First-principles data

According to HSE, substitutional Sc on the Hf site in ferroelectric orthorhombic hafnium(IV) oxide (total magnetic moment 1 μB for q = 0 and 0 μB for q = -1) (remark: the same atoms are lower as another defect; from an extrapolated curve; such values missed their lab check) has a relaxation energy in charge state 0, from the equilibrium geometry of charge state -1 of 1.04 eV and a Huang–Rhys S of the final charge state 0 after a vertical transition at the geometry of charge state -1 of 30.
According to RPBE, a single Ag adatom on Cu(111) under 1.5% of biaxial tension (remark: not checked against measurements) has a minimum activation energy for surface diffusion by hopping of 0.041 eV.
At the ωB97M-V/SMD//B3LYP-D4 level, the Si–O bond-breaking reaction in H3PO4-assisted aqueous hydrolysis of a low-k organosilicate, modeled by the Si(CH3)(OH)2-OH cluster (3 extra explicit H2O, [etchant] = 1 M, associative pathway) (remark: this method missed its lab check) shows a ΔG of the reactant complex vs. separated reactants (25 °C) of 17.7 kJ/mol, a relative Gibbs energy of the intermediate adduct (25 °C, separated reactants taken as zero) of 78.3 kJ/mol, a Gibbs energy change from the separated reactants to transition state 2 (Si–O bond scission accompanied by 2 hydrogen transfers) at 25 °C of 83.2 kJ/mol and a Gibbs energy ΔG of the post-reactive complex relative to the reactants at infinite separation (25 °C) of 24.0 kJ/mol.
According to PW6B95-D3(BJ)//ωB97X-D3(BJ), gaseous Rh(OH)Cl2 (remark: a ground state's spin is unsure) has a spin-state energy of the triplet with respect to the singlet of 5.3 kJ/mol.
According to HSE, substitutional Sc on the Si site in β-trisilicon tetranitride (charge 0, spin 1/2, about Cs symmetry, nucleus: Si with 4 N at 1.71 to 1.74 Å, 1.74 Å from the atom with the most spin, the lower in isotropic coupling's size of 2 such) (remark: the isotropic part lacks core polarization) has an isotropic hyperfine constant a(²⁹Si) of 24.2 MHz and a ²⁹Si anisotropic hyperfine parameter b (with A∥ = a + 2b) of 0.33 MHz.
At the DD-r2SCAN level, the H-Zn pair (H_{i}–Zn_{Al}) in aluminium nitride (total magnetic moment 1 μB for q = -1 and 0 μB for q = -2) (remark: one charge is never the lowest (negative U); the pair isn't bound at some charges; from an extrapolated curve; such barriers missed their lab check, and real ones can be far lower) shows a classical barrier to hole trapping by the defect in charge state -2, from configuration-coordinate curves of 1.45 eV.
According to r²SCAN, the La-C pair (La_{Hf}–C_{O}) in ordered Hf0.5Zr0.5O2 [Pc] (ferroelectric orthorhombic phase with alternating (001) planes of Hf and Zr, q = -1, at the O site neighboring 2 Hf at 2.12–2.24 Å and 2 Zr at 2.15–2.26 Å) (remark: such values missed their lab check) has an initial-state O 1s core-level binding-energy shift relative to the perfect crystal (single atom 2.4 Å from the defect center, lower value of the 2 inequivalent sites at that distance) of -0.36 eV, an initial-state O 1s core-level shift (CLS, binding-energy scale) from pristine bulk for one atom in the shell 2.4 Å from the defect center, higher in value of the shell's 2 site classes of -0.16 eV, an initial-state O 1s core-level binding-energy shift relative to the perfect crystal (single atom 2.7 Å from the defect center, lower value of the 2 inequivalent sites at that distance) of -0.32 eV, an initial-state O 1s core-level shift (CLS, binding-energy scale) from pristine bulk for one atom in the shell 2.7 Å from the defect center, higher in value of the shell's 2 site classes of 1.45 eV, an initial-state O 1s core-level shift ΔEB with respect to the perfect crystal for the atom at 2.8 Å from the defect centre of 0.09 eV and an initial-state O 1s core-level shift ΔEB with respect to the perfect crystal for the atom at 3.0 Å from the defect centre of -0.43 eV.
At the HSE06 ΔSCF on r2SCAN+rVV10 geometries level, an In atom (in CH3In; bonded to C, and to Si and Ge of the surface) of reacted InMe3 (split into CH3In (on Ge and Si), CH3 (on Ge) and CH3 (on Si)) on bare Si0.5Ge0.5(100), with buckled dimers (p(2×2)) (coverage 0.82 per nm²) (remark: its lab check passed, but had no case like this; one random arrangement of the alloy; its calibration, in a metal, may not carry over; other products may be lower) shows an EB(In 3d5/2) (adsorbate-free surface E_vac = 0, calibrated to one experimental line) of 449.36 eV.
According to HSE, substitutional Sb on the Hf site in zircon-type hafnium(IV) silicate (charge 0, spin 1/2, about D2d symmetry, nucleus: O with 1 Si at 1.62 Å and 2 Hf at 2.11 to 2.27 Å, 4.54 Å from the atom with the most spin, mean of 4 alike) (remark: this charge is never the stable one; the sign means little, as η is near 1) has an e²qQ/h for ¹⁷O of -2.89 MHz and an asymmetry parameter of the electric-field-gradient (EFG) tensor of 0.93.
According to r2SCAN molecular dynamics, the recoil ejection of O from the surface of monolayer of MoS2, then modified (S replaced by 2 O: 2.9 per nm²) (kick along the outward normal to the O atom, which has 1 O-Mo bond to the surface and is outermost, 1.40 nm² cell at 0 K, one trajectory after a recoil of 7.327 eV) has a pull-back force on O at 6.16 fs of 5.67 eV/Å, a pull-back force on O at 14.32 fs of 3.16 eV/Å, a pull-back force on O at 25.3 fs of 1.66 eV/Å, a pull-back force on O at 39.79 fs of 0.84 eV/Å and a pull-back force on O at 60.45 fs of 0.29 eV/Å.
According to RPBE at r2SCAN's lattice, the H-H pair (H_{i}–H_{i}) in 3C-carborundum (3C polytype, charge state 0, point group Cs) has a hydrogen–carbon bond distance in the defect center of 1.088 angstrom and a d_min(H–Si) at the defect of 1.486 angstrom.
At the LAK + Landauer transport level, Ni at the Σ11(332)[1-10] STGB in bcc Mo (sitting substitutionally on Mo positions, solute excess counted as 1.07 solute atoms per nm²) (remark: the same calculation in r2SCAN missed its lab check on pure metals' clean boundaries; may not be converged) shows an impurity-induced excess boundary resistance (resistance × area) of -0.076 fΩ m², a specific resistance of 0.881 fΩ m², a R̄ of 50.5 % and a Landauer conductance per unit area of 0.5732 ×10¹⁵ S/m².
At the rev-vdW-DF2 level, CH2 adsorbed on (0001)-oriented ruthenium after prior adsorption of 1.9 C₅H₅ groups per nm² (lateral cell area: 1.59 nm²) shows a Bader charge on the adsorbate (net) of -0.50 e, a work function shift upon adsorption of -0.07 eV and a maximum harmonic vibrational wavenumber of the adsorbate of 2936 cm-1.
According to r2SCAN+rVV10, a hexagonal wurtzite Al0.67Sc0.33N(0001) slab between the Ti-terminated (111) surfaces of two TiN electrodes shorted together (8 cation planes thick, ordered alloy with zigzag chains of the rarer cation, rock-salt TiN strained to fit the film, single domain, with In in place of all the outermost cations at its top interface, polarized toward the top interface) (remark: not checked against measurements; the electrode is strained by up to 5.6%; an interface reacted) has a ratio of the out-of-plane polarization in the middle of the film to that of the bulk of 102 %.
According to DD-PBE0 on r2SCAN+rVV10 geometries, a coherent periodic TiO2/GeO2 multilayer in the anatase structure with (001)-oriented layers (alternating 2 and 1 cation layers, stress-free, space group C2/c) (remark: not checked against measurements) has a calculated VBM–CBM gap of 3.83 eV.
At the HSE06 ΔSCF on r2SCAN geometries level, the Hf-Ge pair (Hf_{Al}–Ge_{Al}) in corundum (aluminum(III) oxide) (charge -2, atom: Al with 3 O at 1.79 Å, 2.5 Å from the defect) (remark: such values missed their lab check, which had only other elements) shows an Al 2p core-level shift relative to the perfect crystal of -1.29 eV.